First-principles data

- Mn-Fe-Pt compound MnFePt₂ (Pmmm, no. 47): DFT (r2SCAN) (remark: doubtful: it includes the strain energy of another functional's geometry) formation energy -0.52 eV atom⁻¹
- GeSi₅ (P3m1, no. 156): DFT (LDA) (remark: doubtful: it includes the strain energy of another functional's geometry) formation energy 0.01 eV atom⁻¹
- Pb2ZrSnO6 (P4/mmm): DFT-PBE (remark: doubtful: it includes the strain energy of another functional's geometry) formation energy -1.78 eV atom⁻¹
- TaNbO₅ (tantalum niobium oxide) (Pm, no. 6): SevenNet-l3i5 (machine-learned potential) formation energy -2.68 eV atom⁻¹
- ScGe2SbSe5 (P3m1): DFT-PBE (remark: doubtful: it includes the strain energy of another functional's geometry) formation energy -0.63 eV atom⁻¹
- SbB2P3 (Cmcm): rev-vdW-DF2 formation energy 0.27 eV atom⁻¹
- PbBi6Se10 (R-3m): WC (remark: doubtful: it includes the strain energy of another functional's geometry) formation energy -0.40 eV atom⁻¹
- Sr2ZrTiO6 (I4/m): DFT-PBE formation energy -3.34 eV atom⁻¹
- RuNiGe₄ (ruthenium nickel germanide) (R3̄m, no. 166): DFT-PBEsol formation energy -0.15 eV atom⁻¹
- Na-Pb compound NaPb (Pm3̄m, no. 221): PET-OMat-S (machine-learned potential) formation energy -0.14 eV atom⁻¹; vs observed: NaPb (I41/acd): formation enthalpy = -45.9 kJ/mol (298 K)
- ZnMgGe₂O₆ (R3, no. 146): DFT-PBE (remark: doubtful: it includes the strain energy of another functional's geometry) formation energy -1.83 eV atom⁻¹
- NaS (Fm-3m): DFT (r2SCAN) (remark: doubtful: it includes the strain energy of another functional's geometry) formation energy -0.42 eV atom⁻¹; vs observed: Na2S2 (P-62m): formation enthalpy = -94.9 kcal/mol (298 K)
- Be₃Cd₃S₅Te (P3m1, no. 156): DFT-PBEsol formation energy -0.60 eV atom⁻¹
- HfVN₂ (hafnium vanadium nitride) (P6̄m2, no. 187): DFT-PBE formation energy -1.24 eV atom⁻¹
- Ag3In3BiSb (Pm): DFT-PBE formation energy 0.04 eV atom⁻¹
- Ba3ZrSn2O9 (P-3m1): DFT-PBE formation energy -2.56 eV atom⁻¹